Calculated properties

* Sr₂CdIn₃ [Cm]: PET-OMat-S (machine-learned potential) volume per atom 30.4 Å³ per atom